formula; space group; system; functional; result
GaYN2; R-3m, #166; -; revPBE; average electron effective mass 0.17 m_e
In3PAs2; P63mc; -; GGA-PBEsol; "lattice parameter along the a axis 4.244 Å; lattice constant c 20.96 Å; crystallographic density D_x 5.337 g/cm³; mean distance to the closest neighbouring atom 2.590 Å"
PtRu; P-6m2, #187; pressure: 2 GPa; r²SCAN; "density of states N(E) averaged over approximately E_F ± 0.2 eV 1.327 states/eV per atom; Fermi-surface average of v_F 3.683 10⁵ m/s"
MoCo2; Fd-3m; +0.75% uniaxial strain along [001]; GGA-PBEsol; volume per atom 11.7 A^3/atom